First-principles data

- Al3BP4 (P63mc): DFT (r2SCAN) calculated bandgap energy 1.26 eV
- CaH3Li (R-3c): hybrid DFT (HSE06) calculated bandgap energy 3.52 eV
- Al2S2Te (I41md): hybrid DFT (HSE06) calculated bandgap energy 3.52 eV
- Cl6Cs2KLu (Fm-3m): hybrid DFT (HSE06) calculated bandgap energy 6.67 eV